{"formula": "single C atom inserted into amorphous TiSi", "case": "without quantum tunnelling, averaged across cells", "xc": "RPBE + harmonic transition-state theory on rescaled r2SCAN geometries and vibrations", "remark": "not checked against measurements; a site's energy may be too low, if the glass itself settled; a most stable site has a host atom moved to another place, and a lower one may have been missed; for H in metallic glasses such barriers are mostly above the measured ones; a learned potential made the glass; may be off by several orders of magnitude", "log10 diffusivity (m²/s, 25 °C)": -42.0, "log10 diffusivity (m²/s, 100 °C)": -34.9, "log10 diffusivity (m²/s, 400 °C)": -22.3}
{"formula": "ZB GaAs", "case": "vacant Ga site next to a Sn substitutional on Ga (VGa–SnGa), charge -1, spin 1/2, about C1 symmetry, nucleus: As with 3 Ga at 2.42 to 2.45 Å, 3.66 Å from the atom with the most spin", "xc": "DFT-HSE06", "remark": "probably depends on the cell's size; sensitive to the k-mesh; the isotropic part lacks core polarization; in a test radical the isotropic part was over 25% off the all-electron value", "isotropic hyperfine coupling to arsenic-75 [MHz]": 84.8, "⁷⁵As anisotropic hyperfine constant b (A∥ = a + 2b) [MHz]": 14.4}
{"formula": "alpha-Al₂O₃", "sg": "R3̄c, #167", "case": "La substitutional on Al next to a La substitutional on Al (LaAl–LaAl), charge +1, spin 1/2, about C1 symmetry, nucleus: La with 10 O at 2.15 to 3.01 Å, part of the defect, 4.11 Å from the atom with the most spin", "xc": "PBEsol on HSE06 geometries", "remark": "the isotropic part lacks core polarization", "isotropic hyperfine constant a_iso of ¹³⁹La [MHz]": -7.80, "¹³⁹La dipolar hyperfine term A_dip (A∥ = A_iso + 2A_dip) [MHz]": 67.9}
{"formula": "CoCl₂ surface with (101̄4) orientation", "case": "reaction Co(dmae)* + Cl* + Hdmae(g) → Co(dmae)2* + HCl(g) (dmae = 2-dimethylaminoethoxide) at a top Co atom (originally bonded to 5 Cl), surface unit cell of 1.49 nm²", "xc": "r2SCAN+rVV10", "remark": "not checked against measurements", "ΔE_rxn for the ligand-uptake step [eV]": -0.28}
{"formula": "hexagonal La2O3", "sg": "P-3m1", "case": "Y on La's site next to Zr on La's site, charge 0, spin 1/2, about Cs symmetry, nucleus: Zr with 5 O at 2.06 to 2.13 Å, part of the defect and with the most spin", "xc": "DFT-HSE06", "remark": "this charge is never the stable one; the isotropic part lacks core polarization", "anisotropic component (A∥ − A_iso)/2 of the ⁹¹Zr hyperfine tensor [MHz]": -7.11}
{"formula": "ordered Ga₀.₂₅Al₀.₇₅P", "sg": "P4̄3m, #215", "case": "Be substitutional on Ga (BeGa), alloy with ordered site occupancies, growth conditions best suited to forming the defect, μ_Be − μ_Be(elemental) = -0.23 eV, μ_Ga − μ_Ga(elemental) = -0.56 eV", "xc": "r2SCAN with HSE06 band edges", "remark": "not checked against measurements", "defect formation energy at the valence band maximum (q = +1) [eV]": 2.05, "defect formation energy at the valence band maximum (q = -1) [eV]": 1.47, "defect formation energy E^f for a mid-gap Fermi level [eV]": 0.31}
{"formula": "the gas-phase oxygen transfer RhH(PF3)3 + N2O → RhH(O)(PF3)3 + N2", "xc": "PW6B95-D3(BJ)//ωB97X-D3(BJ)", "remark": "the same calculation in ωB97M-V missed its lab check on activation energies; a far lower saddle may exist", "enthalpy of activation at 298 K (singlet pathway, from separated reactants) [kJ/mol]": 177.8}
{"formula": "acetic-acid-assisted wet-etch step in which water cleaves the Si-O bond of Si(OSiH₃)₃-OH, a cluster representing SiO₂", "case": "associative pathway, 3 additional explicit waters, etchant concentration 1 mol/L", "xc": "ωB97M-V/C-PCM//B3LYP-D4", "remark": "this method missed its lab check", "activation free energy at 25 °C (largest rise from the reactants or any earlier minimum) [kJ/mol]": 73.8, "log10 of the reaction rate per bond in 1/s from the Eyring equation at 25 °C with 1 M etchant": -0.1}
{"formula": "O-substituted wurtzite Al₀.₇₅Sc₀.₂₅N (anion-site fraction 6.25%) with compensating cation vacancies (cation-site fraction 2.08%)", "case": "biaxially strained (0%) (0001) film, single Al₃₅Sc₁₂N₄₅O₃ SQS, coherent polarization reversal through the layered hexagonal phase", "xc": "DFT-r2SCAN", "spontaneous polarisation along c, taken as half the switched charge [μC/cm²]": 112.9}
{"formula": "O vacancy in the vicinity of the a-SiO₂/a-La₂O₃ interface", "case": "at a depth of 0.3 Å in amorphous SiO₂ from interface 1, with 2 La and 1 Si nearest neighbors", "xc": "DFT-HSE06", "remark": "one site in one model", "net spin magnetic moment in charge state 0 [μB]": 0.00, "shortest Si-La internuclear distance across the vacancy with the defect in charge state 0 [angstrom]": 3.26}
{"formula": "O-deficient, Sc-doped monoclinic Hf₀.₇₅Zr₀.₂₅O₂ (P21/c), 12.5% of cation sites holding Sc and 3.12% of O sites empty for charge neutrality", "case": "zero stress, one Hf₂₁Zr₇Sc₄O₆₂ special quasirandom structure (SQS)", "xc": "DFT-r2SCAN", "remark": "not checked against measurements", "pseudocubic short-axis length [angstrom]": 5.142, "second-longest pseudocubic lattice parameter [angstrom]": 5.172, "long-axis lattice parameter of the pseudocubic cell [angstrom]": 5.299}
{"formula": "uncovered (0001) face of ruthenium", "case": "band of the rock of CH3 bonded to Si (mixed with the rock of CH3 bonded to Ru and Si; the lower in wavenumber of 2 such; one mode per cell) at the reacting site before the step SiMe3* → SiMe2* + Me* (earlier: SiMe3(NMe2) dissociates at its bond to NMe2), 1.0 nm² supercell", "xc": "r2SCAN+rVV10", "contribution of the assigned motion to the band [%]": 50}